DFT results

Cs2PdI6 in Fm-3m, neutral vacant Cs site (Va_Cs), 36-atom simulation cell by r2SCAN (remark: doubtful: the moment doesn't fit the electron count, so bands are partly filled on this k-mesh) → total spin magnetic moment of the cell 1.669 μ_B, largest atomic spin magnetic moment 0.049 μ_B
GaAl5Sb6 in Pm, neutral Sb vacancy (site 3 of 6), 24-atom cell by mBJ (remark: doubtful) → total spin magnetic moment of the cell 0.333 μ_B, largest atomic spin magnetic moment 0.025 μ_B
indium arsenide in P3m1, Mn on the In site (Mn_In), sublattice concentration 1/18 by HSE06 → total spin magnetic moment of the cell 4 μ_B, largest atomic spin magnetic moment 4.182 μ_B
1T-hafnium diselenide, Sb on the Se site (Sb_Se), sublattice concentration 1/18 by PBE+D3(BJ) (remark: doubtful) → total spin magnetic moment of the cell 0.163 μ_B, largest atomic spin magnetic moment 0.033 μ_B
ferroelectric lithium niobate in R3c, W on the Nb site (W_Nb), sublattice concentration 1/8 by SCAN (remark: doubtful) → total spin magnetic moment of the cell 0.333 μ_B, largest atomic spin magnetic moment 0.201 μ_B
Mg3As2 in P42/nmc, neutral As vacancy (site 1 of 3), 40-atom cell by AM05 (remark: doubtful) → total spin magnetic moment of the cell 0.000 μ_B, largest atomic spin magnetic moment 0.000 μ_B
silver copper sulfide in Cmcm, Ni on the Cu site (Ni_Cu), sublattice concentration 1/8 by PBE (remark: doubtful) → total spin magnetic moment of the cell 0.311 μ_B, largest atomic spin magnetic moment 0.173 μ_B
GeSi5N8 in R-3m, neutral vacant Si site (Va_Si) (6-fold site), 28-atom simulation cell by r2SCAN → total spin magnetic moment of the cell 3.994 μ_B, largest atomic spin magnetic moment 0.485 μ_B
Al5Ga3Te4Se4, neutral Ga-on-Se antisite defect (Ga_Se) (site 1 of 3) in a sheet, 32-atom simulation cell by PBE (remark: doubtful) → total spin magnetic moment of the cell 0.333 μ_B, largest atomic spin magnetic moment 0.102 μ_B
spinel zinc indate, neutral vacant In site (Va_In), 28-atom simulation cell by PBEsol (remark: doubtful) → total spin magnetic moment of the cell 3 μ_B, largest atomic spin magnetic moment 0.363 μ_B
magnesite (MgCO3) in R-3c, B substituting for C, 12.5% B by PBE → total spin magnetic moment of the cell 1 μ_B, largest atomic spin magnetic moment 0.214 μ_B
BaSrZr2O6 in I-42m, Ta on the Zr site (Ta_Zr), sublattice concentration 1/8 by r2SCAN (remark: doubtful) → total spin magnetic moment of the cell 0.259 μ_B, largest atomic spin magnetic moment 0.037 μ_B
Cd3Se2Te in P3m1, Sb on the Te site (Sb_Te), sublattice concentration 1/4 by r2SCAN (remark: doubtful: the moment doesn't fit the electron count, so bands are partly filled on this k-mesh) → total spin magnetic moment of the cell 0.779 μ_B, largest atomic spin magnetic moment 0.190 μ_B
SnSSe in P63mc, As substituting for Se, under +1.6% of biaxial strain in the (0001) plane (on the ordered crystal's own axes), 1 in 8 by rev-vdW-DF2 → total spin magnetic moment of the cell 1 μ_B, largest atomic spin magnetic moment 0.209 μ_B
Ti2SiGeO8 in Immm, neutral vacant Ti site (Va_Ti), 36-atom simulation cell by r2SCAN (remark: doubtful: the moment doesn't fit the electron count, so bands are partly filled on this k-mesh) → total spin magnetic moment of the cell 3.639 μ_B, largest atomic spin magnetic moment 0.621 μ_B
Cd2SSe in P3m1, As on the Se site (As_Se), 11.1% As doping, -2.4% biaxial strain in the (0001) plane by PBE (remark: doubtful: the moment doesn't fit the electron count, so bands are partly filled on this k-mesh) → total spin magnetic moment of the cell 0.543 μ_B, largest atomic spin magnetic moment 0.116 μ_B
LiCr3O8 in Pnnm, neutral O self-interstitial (O_i), 48-atom simulation cell by optB88-vdW+U (remark: not the ground state) → total spin magnetic moment of the cell 12 μ_B, largest atomic spin magnetic moment 2.824 μ_B
trirutile-type lithium hexafluorotitanate, neutral vacant F site (Va_F) (site 1 of 2), 36-atom simulation cell by PBE → total spin magnetic moment of the cell 1 μ_B, largest atomic spin magnetic moment 0.378 μ_B
Li2Be2GeS in P4mm, neutral Be-on-Ge antisite defect (Be_Ge), 24-atom simulation cell by PBE (remark: doubtful: the moment doesn't fit the electron count, so bands are partly filled on this k-mesh) → total spin magnetic moment of the cell 0.667 μ_B, largest atomic spin magnetic moment 0.046 μ_B
Pb3ZrTi2O9 in P4mm, Bi on the Pb site (Bi_Pb) (site 3 of 3), sublattice concentration 1/6 by r2SCAN (remark: doubtful) → total spin magnetic moment of the cell 0.250 μ_B, largest atomic spin magnetic moment 0.059 μ_B
monoclinic sodium hydroxide, neutral F interstitial defect (F_i), 24-atom simulation cell by LDA (remark: doubtful) → total spin magnetic moment of the cell 0.000 μ_B, largest atomic spin magnetic moment 0.000 μ_B
Li2TaNbO6 in R3, neutral Ta vacancy, 40-atom cell by PBEsol → total spin magnetic moment of the cell 5 μ_B, largest atomic spin magnetic moment 0.827 μ_B
TaNb2Co8Ni in Pmm2, Mn substituting for Co (site 4 of 8), 6.25% Mn by LDA (remark: doubtful) → total spin magnetic moment of the cell 2.897 μ_B
IGZO in R3m, Hg on the Ga site (Hg_Ga), sublattice concentration 1/4 by r2SCAN+rVV10 → total spin magnetic moment of the cell 0.997 μ_B, largest atomic spin magnetic moment 0.241 μ_B